Simulation summary

Q: What does PW91 give for SnPbGe2 (P-4m2) (-1% biaxial strain in the (110) plane)?
A: The mean atomic volume is 31.8 Å^3/atom.

Task: estimate the r2SCAN result for the hafnium nickel silicide HfNiSi₂ (P4/mmm).
Answer: mean atomic volume 14.0 Å^3/atom

Task: estimate the PBEsol result for HgZn2SeTe2 (P3m1) (+4.5% biaxial strain in the (10-10) plane).
Answer: mean atomic volume 29.6 Å^3/atom

Q: What does PBEsol give for the Au-Ga compound AuGa₄ (Ccce)?
A: The mean atomic volume is 18.3 Å^3/atom.